Computed values

Task: estimate the r²SCAN+rVV10 result for CoIrBi6 (C2/m, no. 12).
Answer: ρλ along the worst axis 326 ×10⁻¹⁶ Ω m²